Within r²SCAN, static, by perturbation theory, triclinic NaSb<sub>3</sub>O<sub>4</sub>I<sub>2</sub> (space group No. 1) is found to have a static powder SHG coefficient of 10.94 pm/V and a zero-frequency NLO coefficient d for co-polarized fields, maximized over direction of 16.70 pm/V. Within r²SCAN+rVV10, hexagonal InNiZr (space group No. 189) (wavelength: 633, thickness: 10) is found to have a minimum principal-axis plasma energy ħω_p,min of 0.70 eV, a reflectivity at 633 nm of 58 %, a plasmonic quality factor −ε<sub>1</sub>/ε<sub>2</sub> at 633 nm of 0.00, a L* of 80, a red–green coordinate a* of 0.00 and a yellowness (b*) of 2.